PBE run on hcp Li (space group #194), neutral Li interstitial (Li_i), 48-atom cell, from the pure elements finished: formation energy = 0.71 eV
PBEsol run on SnGe3Si8 (space group #156), neutral Ge monovacancy (V_Ge) (site 3 of 3), 36-atom cell, from the pure elements (remark: doubtful: it includes the strain energy of another functional's geometry) finished: formation energy = 3.32 eV
PET-MAD-S 1.6 (machine-learned potential) run on InAlNSb (space group #160), neutral F at an interstitial site (F_i), 28-atom cell, from the pure elements finished: formation energy = -3.18 eV
LDA run on SnPb2Si3Ge6 (space group P31m), neutral Pb-on-Si antisite (next to 3 Ge and 1 Pb), 36-atom cell, from the pure elements (remark: doubtful: it includes the strain energy of another functional's geometry) finished: formation energy = 0.03 eV
PBEsol run on PtNiCuAl3 (space group #139), neutral Al on the Cu site (Al_Cu), 24-atom cell, from the pure elements finished: formation energy = 0.91 eV
PBEsol run on Sn5SiGe6 (space group P31m), neutral Li interstitial, 36-atom cell, from the pure elements (remark: doubtful: it includes the strain energy of another functional's geometry) finished: formation energy = -0.45 eV
PBEsol run on MoCoSi (space group F-43m), neutral Si vacancy, 24-atom cell, from the pure elements (remark: doubtful: it includes the strain energy of another functional's geometry) finished: formation energy = 2.48 eV
PET-OMat-S (machine-learned potential) run on BiSbTe3, neutral Te on the Sb site (Te_Sb) in a sheet, 20-atom cell, from the pure elements finished: formation energy = 0.82 eV
optB88-vdW run on Hf3Zr2N5 (space group #166), neutral H at an interstitial site (H_i), 30-atom cell, from the pure elements (remark: doubtful: it includes the strain energy of another functional's geometry) finished: formation energy = 1.30 eV
PET-OMat-S (machine-learned potential) run on TaMo3Se8 (space group P-6m2), neutral Se-on-Mo antisite (site 2 of 2), 36-atom cell, from the pure elements (remark: doubtful: it includes the strain energy of another functional's geometry) finished: formation energy = 4.62 eV
SevenNet-l3i5 (machine-learned potential) run on WTiS2Te2 (space group #187), neutral S on the W site (S_W), 24-atom cell, from the pure elements (remark: doubtful: it includes the strain energy of another functional's geometry) finished: formation energy = 1.71 eV
PET-OMat-S (machine-learned potential) run on Co2ZrSi2 (space group Fmmm), neutral Co vacancy, under -1% of biaxial strain in the (110) plane (on the ordered crystal's own axes), 25-atom cell, from the pure elements finished: formation energy = 1.25 eV
r²SCAN run on Mg3In2SiO8 (space group #1), neutral O monovacancy (V_O) (site 6 of 8), 28-atom cell, from the pure elements finished: formation energy = 5.19 eV
PBEsol run on Pb2SSe (space group R-3m), neutral S vacancy, 28-atom cell, from the pure elements (remark: doubtful) finished: formation energy = 2.08 eV
PET-OMat-S (machine-learned potential) run on Cd2SSe (space group #156), neutral Cd monovacancy (V_Cd) (site 3 of 6), 36-atom cell, from the pure elements finished: formation energy = 3.09 eV
LDA run on Al7GaP4As4 (space group #25), neutral P monovacancy (V_P) (next to 3 Al and 1 Ga), 32-atom cell, from the pure elements (remark: doubtful: it includes the strain energy of another functional's geometry) finished: formation energy = 4.27 eV
MS2 run on monoclinic CsH2PO4 (space group #11), neutral H monovacancy (V_H) (1-fold site), 32-atom cell, from the pure elements (remark: doubtful: it includes the strain energy of another functional's geometry) finished: formation energy = 2.33 eV
PBE run on zinc-blende InAs, neutral As monovacancy (V_As), 32-atom cell, In-rich (remark: doubtful: it includes the strain energy of another functional's geometry) finished: formation energy = 1.69 eV
optB88-vdW run on NbW2S3Se3, neutral Se monovacancy (V_Se) (next to 3 W) in a sheet, 27-atom cell, from the pure elements (remark: doubtful: it includes the strain energy of another functional's geometry) finished: formation energy = 2.17 eV
PBE+D3(BJ) run on VSeS (space group #187), neutral Se monovacancy (v_Se) (site 2 of 2), 36-atom cell, from the pure elements finished: formation energy = 1.57 eV
PBEsol run on InAl2N3 (space group Cmc21), neutral N vacancy (next to 3 Al and 1 In), 24-atom cell, from the pure elements (remark: doubtful: it relaxed to a cell whose proportions differ from the given one's by over 8%) finished: formation energy = 4.44 eV
MACE-MPA-0 (machine-learned potential) run on In5AlSb6 (space group #25), neutral In monovacancy (V_In) (site 2 of 3), 24-atom cell, from the pure elements finished: formation energy = 1.40 eV
PBEsol run on Mg4Ta2Se9 (space group #165), neutral O at an interstitial site (O_i), 30-atom cell, from the pure elements (remark: doubtful) finished: formation energy = -2.10 eV
PBEsol run on Ni2Si (space group Pnma), neutral Si-on-Ni antisite (site 1 of 2), 24-atom cell, Ni-rich finished: formation energy = 3.32 eV
r2SCAN+D4 run on Bi3SbS6, neutral S monovacancy (V_S) (site 3 of 6) in a sheet, 30-atom cell, from the pure elements (remark: doubtful: it includes the strain energy of another functional's geometry) finished: formation energy = 1.45 eV
PBEsol run on Sc2InAlN4 (space group P3m1), neutral Sc-on-Al antisite, 32-atom cell, from the pure elements finished: formation energy = -1.33 eV
r2SCAN+rVV10 run on GeBi2Sb2Te7 (space group #156), neutral Bi monovacancy (V_Bi) (site 1 of 2), 48-atom cell, from the pure elements (remark: doubtful: it includes the strain energy of another functional's geometry) finished: formation energy = 2.75 eV
PET-OMat-S (machine-learned potential) run on NbWSe2Te2 (space group #156), neutral Te monovacancy (V_Te) (next to 3 Nb), 24-atom cell, from the pure elements (remark: doubtful: it includes the strain energy of another functional's geometry) finished: formation energy = 1.71 eV
PBEsol run on Ge3SSeTe (space group #156), neutral Te on the Se site (Te_Se), 24-atom cell, from the pure elements finished: formation energy = 0.45 eV
r2SCAN+D3(BJ) run on Ga6P3Sb2As (space group #1), neutral As on the Sb site (As_Sb), 48-atom cell, from the pure elements (remark: doubtful: it includes the strain energy of another functional's geometry) finished: formation energy = -0.62 eV
PBEsol run on InAlSb2 (space group #156), neutral Al monovacancy (V_Al), 36-atom cell, from the pure elements (remark: doubtful) finished: formation energy = 2.06 eV
PBEsol run on PtPdSi (space group #119), neutral Pt on the Si site (Pt_Si), 24-atom cell, from the pure elements finished: formation energy = 3.39 eV